Simulation summary

When a Hf atom (in C8H20HfN2; bonded to 2 N, and to 4 O of the surface) of the adsorbed product of the step O-H* + O-Hf(NEt2)3* → (O)2Hf(NEt2)2* + HNEt2 (earlier: Hf(NEt2)4 binds at O-H and loses NEt2 as HNEt2) on hydroxylated monoclinic HfO2 (-111) facet with 2.3 terminal OH and 2.3 μ-OH groups per nm² (adsorbed at an areal density of 0.76/nm²) is calculated with r2SCAN ΔSCF on r2SCAN+rVV10 geometries (remark: its lab check passed, but had no case like this; its calibration, in a metal, may not carry over; the product may have lower forms; less sure for a transition metal in a compound), the core-level Hf 4f7/2 binding energy (from the vacuum level of the adsorbate-free surface, calibrated to one measured line) is 20.34 eV.